First-principles data

Crystal  Space group  Case  Functional  Remark  Result
CaHOF  R3m  +1.6% biaxial strain in the (0001) plane, other dimensions held  DFT-PBEsol  -  energy relative to the unstrained cell 2.973 meV/atom; mean in-plane stress, positive in tension 2.163 GPa
fluorite-type PtIn2  -  (111)-plane biaxial strain: +2.4%, cell clamped out of plane  PET-OMAD-S (machine-learned potential)  -  energy relative to the unstrained cell 15.64 meV/atom; mean in-plane stress, positive in tension 4.574 GPa
SiGe3O8  P-4  +2.4% biaxial strain in the (001) plane, other dimensions held  DFT-PBEsol  -  energy relative to the unstrained cell 2.965 meV/atom; mean in-plane stress, positive in tension 1.228 GPa
Mg2 O1 S1  Cmmm  +3.6% [010]/[100] shear strain  DFT-r2SCAN  -  energy relative to the unstrained cell 1.085 meV/atom; shear stress 0.560 GPa
Cl1 Cs1 H1 O1 Rb1  P1  (001) biaxial strain, ε = -0.75%  GAM  -  energy relative to the unstrained cell 0.646 meV/atom; mean in-plane stress, positive in tension -0.272 GPa
cubic MgO2  -  (001) biaxial strain, ε = -1%  DFT-PBEsol  -  energy relative to the unstrained cell 1.996 meV/atom; mean in-plane stress, positive in tension -3.027 GPa
P1 Ta1  I4_1md  (001) biaxial strain, ε = -1.6%  DFT-r2SCAN  -  energy relative to the unstrained cell 10.44 meV/atom; mean in-plane stress, positive in tension -6.919 GPa
Mg3 Nb2 O8  C2/m  -4.5% [001] uniaxial strain, lateral dimensions fixed  DFT-r2SCAN  -  energy relative to the unstrained cell 14.74 meV/atom; uniaxial stress, positive in tension -9.110 GPa
B1 Ga2 In1 P1 Sb3  Cm  (010) biaxial strain, ε = +1%  DFT-r2SCAN  -  energy relative to the unstrained cell 1.820 meV/atom; mean in-plane stress, positive in tension 1.085 GPa
As2 Ca3 P1  P-62m  +1.5% [0001] uniaxial strain  SevenNet-0 (machine-learned potential)  -  energy relative to the unstrained cell 0.962 meV/atom; uniaxial stress, positive in tension 0.779 GPa
GaAlP2  P3m1  +3.6% shear strain between [1-100] and [0001]  DFT-PBEsol  -  energy relative to the unstrained cell 3.175 meV/atom; shear stress 1.395 GPa
wurtzite CdS  P6_3mc  (11-20) biaxial strain, ε = +0.5%  DFT-PBEsol  -  energy relative to the unstrained cell 0.298 meV/atom; mean in-plane stress, positive in tension 0.403 GPa
O5 Ta2  Cmmm  (010)-plane biaxial strain: +2.4%, cell clamped out of plane  DFT-PBEsol  -  energy relative to the unstrained cell 27.80 meV/atom; mean in-plane stress, positive in tension 12.72 GPa
Cs2 F5 Mo1  P4/mmm  (001)-plane biaxial strain: +1.5%, cell clamped out of plane  PET-OMat-S (machine-learned potential)  not the ground state  energy relative to the unstrained cell 1.144 meV/atom; mean in-plane stress, positive in tension 0.480 GPa
Al2 As4 In5 P3  R3m  +6.75% [1-100]/[0001] shear strain  DFT-PBEsol  -  energy relative to the unstrained cell 10.35 meV/atom; shear stress 1.959 GPa
Hg5SSeTe3  R3m  +2% uniaxial strain along [0001], other dimensions held  DFT (LDA)  -  energy relative to the unstrained cell 3.120 meV/atom; uniaxial stress, positive in tension 1.604 GPa
In5NP3As  Imm2  -3% uniaxial strain along [100]  GFN1-xTB (tight binding)  -  energy relative to the unstrained cell 4.966 meV/atom; uniaxial stress, positive in tension -2.153 GPa
SiSe2  I-42d  +2.4% biaxial strain in the (001) plane  OFR2  -  energy relative to the unstrained cell 1.550 meV/atom; mean in-plane stress, positive in tension 0.469 GPa
Ga2 Se1 Te2  Cc  (010)-plane biaxial strain: -1.5%, cell clamped out of plane  DFT-PBEsol  -  energy relative to the unstrained cell 2.857 meV/atom; mean in-plane stress, positive in tension -1.100 GPa
Co2 Pd1 Pt1 Si2  P4mm  +1.5% [110] uniaxial strain  PET-OMat-S (machine-learned potential)  -  energy relative to the unstrained cell 1.728 meV/atom; uniaxial stress, positive in tension 2.858 GPa
ordered Sn0.5Ge0.25Si0.25  R3m  (0001) biaxial strain, ε = +3%  DFT (LDA)  -  energy relative to the unstrained cell 18.68 meV/atom; mean in-plane stress, positive in tension 3.391 GPa
weberite-type La3TaO7  -  -3% [010] uniaxial strain, lateral dimensions fixed  DFT-PBEsol  -  energy relative to the unstrained cell 7.618 meV/atom; uniaxial stress, positive in tension -5.702 GPa
K2 Li2 Sn1 Te4  Fmm2  (001)-plane biaxial strain: +3.6%, cell clamped out of plane  DFT-r2SCAN  -  energy relative to the unstrained cell 10.80 meV/atom; mean in-plane stress, positive in tension 1.370 GPa
S1 Se3 Te1 Zn5  Cm  (001)-plane biaxial strain: +2%, cell clamped out of plane  CHGNet 0.3.0 (machine-learned potential)  -  energy relative to the unstrained cell 5.582 meV/atom; mean in-plane stress, positive in tension 1.849 GPa